Computed values

Task: estimate the RPBE result for diffusion of the pair of substitutional As and a vacancy on Si sites along the Σ5 (310)[001] symmetric tilt grain boundary in fluorite NiSi2 (remark: not checked against measurements).
Answer: segregation energy from the same defect in bulk NiSi2 (negative if bound) -0.42 eV

Task: estimate the RPBE result for diffusion of the interstitial H along the coincidence interface of Si-terminated NiSi2(111) with Si-terminated 3C-SiC(111) (9:13 lattice match, 13.9° rotation, strains of 2.9% and 2.9% in SiC) (remark: the same calculation in r2SCAN missed its lab check; an idealized interface; some host atoms leave their sites in the lowest form).
Answer: segregation energy from the same defect in bulk NiSi2 (negative if bound) -1.19 eV